Calculated properties

* I₃Li₂Rb [Pmn2₁, no. 31]: r2SCAN+rVV10, at 0 K, by one route spontaneous polarization 14.3 μC/cm²
* orthorhombic Bi₂MoO₆: r2SCAN+U, at 0 K, by one route spontaneous polarization 82.0 μC/cm²
* BiF₄Rb [Pnma, no. 62]: r2SCAN, at 0 K, by one route spontaneous polarization 0 μC/cm²
* AcN [P6₃mc, no. 186]: r2SCAN, at 0 K, by one route spontaneous polarization 60.1 μC/cm²
* Bi₂O₁₂Sr₂Ti₃Zn [Cmm2, no. 35]: r2SCAN, at 0 K, by one route spontaneous polarization 125.5 μC/cm²
* O₂₄Sn₃Sr₅Ti₈ [Pmm2, no. 25]: r2SCAN, at 0 K, by one route spontaneous polarization 112.9 μC/cm²
* LiNbO3-type O₃TiZn [R3c, no. 161]: r2SCAN+U, at 0 K, by one route spontaneous polarization 91.2 μC/cm²
* ordered W₀.₅Mo₀.₅O₃ [R3, no. 146]: r2SCAN+U, at 0 K, by one route spontaneous polarization 84.5 μC/cm²
* CoO₃Ti [R3c, no. 161]: r2SCAN, at 0 K, by one route spontaneous polarization 106.1 μC/cm²
* GaLiO₆Ti₂ [R3, no. 146]: r2SCAN, at 0 K, by one route spontaneous polarization 106.8 μC/cm²
* BaFe₂Nb₂O₁₂Pb₃ [P4₂nm, no. 102]: r2SCAN, at 0 K, by one route spontaneous polarization 83.6 μC/cm²
* MoO₃ [R3c, no. 161]: r2SCAN+U, at 0 K, by one route spontaneous polarization 99.0 μC/cm²
* BaPb14Ti16SnO48 [P4mm]: r2SCAN, at 0 K, by one route spontaneous polarization 116.2 μC/cm²
* F₃LiMn [R3c, no. 161]: r2SCAN+U, at 0 K, by one route spontaneous polarization 40.2 μC/cm²
* GeO₅RbSb [Pna2₁, no. 33]: r2SCAN, at 0 K, by one route spontaneous polarization 10.6 μC/cm²
* CuNbO₃ [R3c, no. 161]: r2SCAN, at 0 K, by one route spontaneous polarization 41.1 μC/cm²